Calculated properties

F-covered α-cristobalite SiO2(101) (F coverage = 4.9 nm⁻²), N atom (bonded to 2 C and Zr, and to Si of the surface) of intact adsorbed Zr(NMe2)4, coverage = 0.61/nm2
functional: r2SCAN ΔSCF on r2SCAN+rVV10 geometries
remark: not checked against measurements; at best metastable, as a reacted form is lower
core-level N 1s binding-energy shift (relative to N bonded to 2 C and Zr in gaseous Zr(NMe2)4): 2.40 eV
initial-state part of the N 1s shift (relative to N bonded to 2 C and Zr in gaseous Zr(NMe2)4): 2.85 eV
final-state (screening) part of the N 1s shift (relative to N bonded to 2 C and Zr in gaseous Zr(NMe2)4): -0.45 eV

amorphous indium gallium zinc oxide with an atomic ratio of In:Ga:Zn = 2:3:1, Ga atom (neighbours O at 1.80, 1.81 and 1.93 Å; H at 1.65 Å; nearest metal Ga at 3.01 Å; 1.65 Å from the defect) at an O vacancy holding one H (charge +1; as H on metal; the missing O was bonded to 1 In, 2 Ga and 1 Zn; nearest metals Ga at 1.8 Å, Zn at 2.2 Å, In at 2.4 Å, Ga at 3.1 Å and Zn at 3.5 Å)
functional: r2SCAN meta-GGA
remark: not checked against measurements; a learned potential made the glass; includes a lasting rearrangement of the glass; without the cell's charged background, about 0.2 eV higher per unit of positive charge; with the core hole its sign may differ
initial-state Ga 1s binding-energy shift (relative to its element's mean in the defect-free film): 0.29 eV
initial-state Ga 1s binding-energy shift (relative to the same atom without the defect): 0.28 eV

CO adsorbed on Al-terminated RuAl(100) precovered with 11.2 CO per nm², surface cell area 1.07 nm²
functional: RPBE//rev-vdW-DF2
remark: the same calculation in rev-vdW-DF2 missed its lab check on clean surfaces; it binds differently on the clean surface
change in adsorption energy from the clean surface (positive if weaker): 0.61 eV

Mo-site vacancy on the Si-terminated (101) surface of C11b MoSi2, most stable bulk-truncated termination
functional: RPBE
remark: the same calculation in r2SCAN missed its lab check on pure metals' adatoms; its lowest form is Si vacancy plus Si on Mo's site; a lower path may exist; may depend on the cell's size; may not be converged with the cell's size; uses lower magnetic states in which it wasn't relaxed; this ideal face wouldn't be stable in equilibrium
migration barrier counted from the lowest metastable state on its path (across [010]): 3.31 eV

gaseous HfCl2(OiPr), name: dichloro(isopropoxo)hafnium
functional: G0W0@ωB97X-D3(BJ)//ωB97X-D3(BJ)
remark: not checked against measurements
binding energy of occupied level 7 (counted from the highest, with levels of like energy grouped): 13.5 eV
binding energy of occupied level 8 (counted from the highest, with levels of like energy grouped): 14.2 eV
binding energy of occupied level 9 (counted from the highest, with levels of like energy grouped): 14.3 eV
binding energy of occupied level 10 (counted from the highest, with levels of like energy grouped): 15.4 eV
binding energy of occupied level 11 (counted from the highest, with levels of like energy grouped): 16.0 eV
binding energy of occupied level 12 (counted from the highest, with levels of like energy grouped): 16.9 eV

Ta2AlC [P6_3/mmc], B at a vacancy trap on the Al sublattice, B adjacent to 4 Al and 6 Ta
functional: PBEsol on rescaled r2SCAN geometries
remark: not checked against measurements; the lowest interstitial has a host atom off its site, which may take a high barrier to reach; in the undisturbed crystal it would dissolve less, bind to vacancies more strongly and perhaps move faster
binding energy of interstitial B to the vacancy (positive if they attract, without zero-point energy): 1.63 eV
binding energy of interstitial B to the vacancy (positive if they attract, with zero-point energy from r2SCAN): 1.72 eV

amorphous HfO2 surface at a coverage of 6.7 F atoms per nm², surface Hf atom (bonded to 3 O and 3 F, and to C of the adsorbate; 2.7 Å below the adsorbate-free surface's top heavy atom) beside intact adsorbed CO, coverage = 0.84/nm2
functional: r2SCAN on r2SCAN+rVV10 geometries
remark: one small patch, and a learned potential made the glass; the surface is metastable, as it has a lower form
Bader charge of Hf (ground state): 2.67 e
Bader charge of Hf (with the core hole, counting its charge): 2.84 e

amorphous Ga-Zn-O with Ga:Zn = 5:1, O atom (bonded to 2 Ga and 1 Zn; 3.71 Å from the defect) at interstitial H (charge +1; as a hydroxyl; nearest metals Ga at 2.3 Å, Zn at 2.3 Å, Ga at 2.6 Å, Ga at 2.7 Å and Ga at 2.8 Å)
functional: r2SCAN meta-GGA
remark: such values missed their lab check; a learned potential made the glass; includes a lasting rearrangement of the glass
quadrupole coupling C_Q of ¹⁷O: 5.59 MHz
field-gradient asymmetry η: 0.28

reaction AlH(iPr-amd)* → AlH* + iPr-amd* on Al/Cu-terminated θ-CuAl2(101), iPr-amd: N,N'-diisopropylacetamidinate
functional: rev-vdW-DF2
remark: this method missed its lab check
activation barrier from the adsorbed reactant: 0.82 eV

a-In2O3, In atom (bonded to 6 O; 2.86 Å from the defect) at an O vacancy holding two H (charge +2; as one H on metal and a hydroxyl; the missing O was bonded to 3 In; nearest metals In at 2.2 Å, In at 2.3 Å, In at 2.4 Å, In at 3.2 Å and In at 3.2 Å)
functional: HSE06 on r2SCAN geometries
remark: such values missed their lab check, which had only other elements; a learned potential made the glass
quadrupole coupling C_Q of ¹¹⁵In: 209 MHz

ScCl3 + CH3SH → Sc(CH3S)Cl2 + HCl (gas-phase protonolysis)
functional: ωB97X-D3(BJ)
reaction entropy at 298 K and 1 bar: -3.6 J/(mol K)
zero-point contribution to the reaction enthalpy: -4.5 kJ/mol

the reaction CH2C(CH2)N* → CH2CN* + CH2* on Al-terminated NiAl(100)
functional: harmonic transition-state theory on optB88-vdW//rev-vdW-DF2
remark: the same calculation in rev-vdW-DF2 missed its lab check on barriers
log10 of the forward rate constant in s⁻¹ (200 °C): -10.9
log10 of the forward rate constant in s⁻¹ (300 °C): -6.5
log10 of the forward rate constant in s⁻¹ (400 °C): -3.4
log10 of the backward rate constant in s⁻¹ (300 °C, per site at unit coverages): -3.3

β-Ga2O3 [C2/m], In on Ga's site next to Li on Ga's site, charge -1, spin 1/2, on the Ga site with 4 O at a mean 1.84 Å and the Ga site with 6 O at a mean 2.00 Å, about C1 symmetry, nucleus: O with 3 Ga at 1.85 to 1.95 Å, 2.76 Å from the atom with the most spin
functional: r2SCAN on HSE06 geometries
remark: in a test radical the isotropic part was over 25% off the all-electron value
isotropic ¹⁷O hyperfine coupling a: -1.34 MHz
axial ¹⁷O hyperfine coupling b (A∥ = a + 2b): -3.51 MHz

amorphous indium gallium zinc oxide with an atomic ratio of In:Ga:Zn = 2:1:1, Zn atom (bonded to 6 O; 3.24 Å from the defect) at an O vacancy holding one H (charge +1; as H on metal; the missing O was bonded to 1 In and 2 Ga; nearest metals Ga at 1.7 Å, Ga at 2.2 Å, In at 2.3 Å, In at 3.0 Å and Zn at 3.4 Å)
functional: HSE06 on r2SCAN geometries
remark: such values missed their lab check; a learned potential made the glass
quadrupole coupling C_Q of ⁶⁷Zn: 9.1 MHz

bilayer of GaSe-type GaInS2 (S-Ga-In-S from the bottom) on GaSe-type GaInS2 (S-In-Ga-S from the bottom) midway between AbbA BccB and AbbA CaaC stacking, stacking sequence read from the bottom up, capital letters denote anions
functional: rev-vdW-DF2
remark: not checked against measurements
energy relative to AbbA BccB stacking: 17.10 meV per unit cell
interlayer spacing between the facing atomic planes: 3.181 Å

Ta [Im-3m], Sn randomly substituted for Ta, 6.0 for every 100 atomic sites of the perfect crystal
functional: r2SCAN on PBEsol geometries
density of states at the Fermi level: 1.0 states/(eV atom)

bare Co(0001), ordered monolayer of the phosphonic acid C12H24F3O3P (R-PO(OH)2 → RPO3H* + ½ H2, R = 12,12,12-trifluorododecyl), 3.81 molecules per nm², 1 per cell
functional: rev-vdW-DF2
number of gauche bonds in the tails: 0 per cell
mean number of bonds to the surface: 3 per molecule
mean bond length from the molecule's O to the surface's Co: 2.12 Å

freestanding Hf0.5Zr0.5O2 membrane with (100) faces and 7 cation layers, derived from the antipolar orthorhombic Pbca polymorph, indices defined for lattice constants 10.0, 5.2, 5.1 Å, hafnium and zirconium occupying alternate planes, nothing adsorbed
functional: r2SCAN+rVV10
remark: not checked against measurements
polar displacement of the cations relative to the anions in the film's middle (out-of-plane magnitude): 0.001 Å

amorphous Ga-Zn oxide (Ga:Zn = 1:1), Zn atom (bonded to 4 O; 3.64 Å from the defect) at an O vacancy holding two H (charge +2; as one H on metal and a hydroxyl; the missing O was bonded to 2 Ga and 1 Zn; nearest metals Ga at 1.7 Å, Ga at 1.9 Å, Zn at 2.3 Å, Zn at 2.7 Å and Ga at 3.4 Å)
functional: LAK on r2SCAN geometries
remark: such values missed their lab check; a learned potential made the glass; the sign means little, as η is near 1
quadrupole coupling C_Q of ⁶⁷Zn: 24.0 MHz

surface reaction (CH3)2NNH2* → CH3N(CH2)NH2* + H* over Ir(111) in the presence of 3.1 adsorbed acac groups per nm², 1.61 nm² cell, acac: acetylacetonate
functional: harmonic transition-state theory on RPBE//rev-vdW-DF2
remark: the layer has a lower arrangement that the search missed; the layer rearranges into a higher form than its reference, and a lower one may exist; the search may have missed a lower arrangement of the layer; may be too fast, as any rise to the separated fragments isn't counted
log10 of the reaction probability per collision from the gas (300 °C, if the layer doesn't block it): -28.3

oxidation of the Ge–Si bond in the SiGe cluster model GeH(OH)2-SiH3 by H2O2 in aqueous solution, 3 additional explicit water molecules, 1 M etchant, stepwise oxidation, alternative to the lowest pathway found
functional: ωB97M-V/SMD//B3LYP-D4
remark: this method missed its lab check; ωB97M-V's barriers for Ge and SiGe are far above those from measured etch rates
Gibbs energy barrier at 25 °C (largest rise from the reactants or any minimum reached first): 80.6 kJ/mol

4H-polytype SiC(0001) with every topmost Si atom bearing one OH, ordered monolayer of the aminosilane C10H17NSi (O-H* + R-SiMe2(NMe2) → O-SiMe2R* + HNMe2, R = phenyl)
functional: rev-vdW-DF2
remark: not checked against measurements; on the hexagonally stacked one of this polytype's two terraces; a small difference, which magnifies errors
reaction energy per added molecule (on going from 2.44 to 3.05 per nm², negative if favourable): 0.1 eV

reaction Ru(C2H5)Cp(CO)2* → RuCp(CO)2* + C2H5* on Ru(10-15) precovered with 8.9 O per nm², surface cell area 1.69 nm²
functional: r2SCAN+rVV10//rev-vdW-DF2
remark: the same calculation in rev-vdW-DF2 missed its lab check on clean surfaces' barriers; the layer has a lower arrangement that the search missed; the program warned about an electronic state; the layer rearranges into a higher form than its reference, and a lower one may exist; the search may have missed a lower arrangement of the layer
energy of the transition state relative to the gas-phase reactant: -1.19 eV

wurtzite-type AlN with magnesium substituted on 16.7% and hafnium on 16.7% of the cation sites, (0001) film, -1% biaxial strain, Al32Mg8Hf8N48 SQS cell, homogeneous polarization switching via the h-BN-like structure
functional: HSE06 on r2SCAN+rVV10 geometries
computed band gap (at the transition state): 1.94 eV

amorphous In-Zn-O with In:Zn = 5:1, In atom (bonded to 5 O at 2.07 to 2.49 Å), defect-free quenched configuration #6
functional: r2SCAN meta-GGA
remark: such values missed their lab check, which had only other elements; a learned potential made the glass
quadrupole coupling C_Q of ¹¹⁵In: 204 MHz
field-gradient asymmetry η: 0.53

the gas-phase dissociation InMe2(OAc) → InMe(OAc) + CH3
functional: CCSD(T)//ωB97X-D3(BJ)
remark: not checked against measurements
bond dissociation energy at 0 K: 2.80 eV

aqueous-phase HF attack that cleaves the Ge–O bond of the Ge-silicate model cluster GeF3-OSi(OH)3, microsolvated by 3 extra waters, 1 mol/L etchant, associative route, not the most favorable path found
functional: LC-ωPBE-D3(BJ)/SMD//B3LYP-D4
remark: this method missed its lab check; rough, as a constrained structure stands in for a saddle
Gibbs energy barrier at 25 °C (largest rise from the reactants or any minimum reached first): 51.5 kJ/mol

(100) ScF3 at the fivefold site, ligand transfer F* + Al(C2H5)3 → C2H5* + AlF(C2H5)2, which hands C2H5 to a top Sc atom (originally bonded to 5 F), 1.62 nm² surface cell
functional: r2SCAN+rVV10
remark: the product has a lower form
length of the new C-Sc bond in the product: 2.27 Å

TaC [Fm-3m], Ir in an interstitial position (Ir(i))
functional: r2SCAN meta-GGA
remark: not checked against measurements; it pushes an atom of C off its site
solution energy (against bulk Ir): 9.19 eV

Cl/Ge(110), reaction GeCl2(g) + Cl* → GeCl3* (insertion in a surface bond) at a surface Ge atom, 1.36 nm² surface cell
functional: transition-state theory on rev-vdW-DF2//r2SCAN+rVV10
remark: not checked against measurements; includes the strain of a crowded layer
log10 of the rate of crossing the barrier in s⁻¹ (from the gas at 1 Torr, per free site, 300 °C): -5.7
log10 of the rate of crossing the barrier in s⁻¹ (from the gas at 1 Torr, per free site, 400 °C): -4.7
log10 of the rate of crossing the barrier in s⁻¹ (from the gas at 1 Torr, per free site, 500 °C): -4.0
log10 of the rate constant of crossing the barrier in s⁻¹ (from the adsorbed state, 300 °C): 1.5
log10 of the rate constant of crossing the barrier in s⁻¹ (from the adsorbed state, 400 °C): 2.9
log10 of the rate constant of crossing the barrier in s⁻¹ (from the adsorbed state, 500 °C): 4.0

amorphous indium gallium zinc oxide with an atomic ratio of In:Ga:Zn = 1:3:2, In atom (with a share of the trapped electrons; neighbours O at 2.10, 2.21, 2.23 and 2.56 Å; nearest metal Zn at 2.57 Å; 2.73 Å from the defect) at interstitial H (charge -1; as a hydroxyl; nearest metals Zn at 2.4 Å, Zn at 2.4 Å, Zn at 2.4 Å, Ga at 2.6 Å and In at 2.7 Å)
functional: LAK on r2SCAN geometries
remark: such values missed their lab check, which had only other elements; a learned potential made the glass; metals trap two of the electrons, and in HSE06 such forms are almost never as stable as charge +1; includes a lasting rearrangement of the glass
quadrupole coupling C_Q of ¹¹⁵In: -433 MHz
field-gradient asymmetry η: 0.17

Al3Zr [I4/mmm], isolated 2 nm thick (101) slab, D0₂₃ structure, symmetric Al-terminated slab of 41 layers, cut 0.49 Å above the next Al atomic plane, T = 300 K, transport direction [010], resolved by projection within atomic spheres
functional: r2SCAN meta-GGA
share of the ballistic conductance (layer 19 from the top, Al): 0.6 %
share of the ballistic conductance (layer 20 from the top, Zr): 6.4 %
share of the ballistic conductance (layer 21 from the top, Al): 0.6 %